DFT results

Crystal  Symmetry  Theory  Result  experimental value
titanium aluminum carbide (TiAlC$_{2}$)  P4/mmm, tetragonal  PBEsol  density ρ 4.175 g/cc; mean nearest-neighbour distance 2.138 Å; unit cell dimension a 3.023 Å; unit-cell edge length c 4.302 Å; ⟨d⟩ from the Al site to its 6 NNs 2.142 Å  -
WC-type tantalum carbide  -  LDA  ΔH$_{f}$ -0.25 eV atom⁻¹  TaC (Fm-3m): formation enthalpy -146.5 kJ/mol (298 K)
IrAl3  Pm-3m  PBEsol  density of states within about 0.2 eV of the Fermi energy 0.268 states/eV per atom; average electron speed at the Fermi level 9.436 10⁵ m/s; Hill shear modulus 66.43 GPa; Hill-averaged Young's modulus 175.9 GPa; Poisson's ratio (Voigt–Reuss–Hill average) 0.324; aggregate compressional wave velocity V$_{P}$ 5.652 km s⁻¹  -
magnesium lutetium sulfide (MgLu$_{2}$S$_{4}$)  Fd$\bar{3}$m, cubic  PBEsol  ΔH$_{f}$ -1.90 eV atom⁻¹  -